First-principles data

Q: What does r²SCAN+rVV10 give for a rearranged form of fluorinated α-Al2O3(1-102), with terminal F and bridging F, after replacing 2.5 O per nm² by 2 F each (1.22 nm² surface cell) (remark: a rebuilt layer, which a real surface needn't reach)?
A: The E_HOMO of the slab's top half (vs. vacuum level) is -9.19 eV and the local LUMO energy in the slab's upper half (vacuum level as zero) is -2.76 eV.

Q: What does r²SCAN+rVV10 give for tetragonal SrTiO3(001) with a TiO2 top layer, originally bare, after O-to-F substitution of 5.0 O per nm² at 2 F per replaced O (1.21 nm² surface cell) (remark: a rebuilt layer, which a real surface needn't reach; the slab may be too thin)?
A: The E_HOMO of the slab's top half (vs. vacuum level) is -7.24 eV and the local LUMO energy in the slab's upper half (vacuum level as zero) is -4.69 eV.

Q: What does r²SCAN+rVV10 give for the (0001) surface of GaN, three quarters of its topmost gallium atoms capped by NH2 and the remainder by NH3, following adsorption of 5.7 HCl per square nanometer (1.05 nm² surface cell) (remark: a rebuilt layer, which a real surface needn't reach; the polar slab has an unscreened field)?
A: The E_HOMO of the slab's top half (vs. vacuum level) is -6.16 eV and the local LUMO energy in the slab's upper half (vacuum level as zero) is -2.94 eV.